Calculated properties

| Compound | Space group | System | Functional | Result |
|---|---|---|---|---|
| ordered MgS₀.₅Te₀.₅ | P4/mmm, no. 123 | at p = 2 GPa | GGA-PBE | electron effective mass m* 0.26 m_0 |
| MnCoPt2 | Pmmm | -1.2% uniaxial strain along [100] | GGA-PBEsol | a-axis length 2.668 Å; lattice constant b 3.683 Å; lattice constant c 5.390 Å; theoretical density 15.80 g/cc; ⟨dNN⟩ 2.638 Å; minimum first-shell coordination distance d_min of Co 2.633 Å |
| SrHI | P4/nmm | - | HSE06@PBE | theoretical Eg 4.11 eV |
| Zn₇S₄Se₃ | R3m, no. 160 | R3m chemical order, 43% hetero-pairs | r²SCAN | theoretical density 4.675 g/cc; ⟨dNN⟩ 2.356 Å; a-axis length 3.893 Å; lattice constant c 66.81 Å |
| ordered YSc₀.₅In₀.₅N₂ | P2/m, no. 10 | - | PET-OMat-S (machine-learned potential) | cell volume per atom 13.5 A^3/atom |
| MoW₂N₃ | I4/mmm, no. 139 | - | r²SCAN | density of states within about 0.2 eV of the Fermi energy 0.286 states/eV per atom |
| C36 NbCo₂ | - | under uniaxial strain of +1.6% in the [11̄00] direction | r²SCAN | avg. transverse strain εT -0.436 % |
| In2PAs | R3m | - | PET-MAD-S 1.6 (machine-learned potential) | arithmetic mean of the Voigt and Reuss shear moduli 26.40 GPa; Young's modulus (Voigt–Reuss–Hill average) 69.08 GPa; C11 101.5 GPa; C12 42.20 GPa; C13 36.23 GPa; C33 109.2 GPa |